Computed values

Gd$_{5}$Pd$_{2}$Bi (I4/mcm, no. 140) | r2SCAN | net magnetic moment μ 5.0 μB per atom
Li2BaZnAs2 (C2/m), no spin | PBE | heat of formation -0.8 eV atom⁻¹
Ta8V2W2O7 (Cmmm) | PBE | volume 13 Å^3/atom
Li$_{2}$NiTcO$_{4}$ (P2/c, no. 13) | r2SCAN+U | theoretical lowest direct bandgap 2.14 eV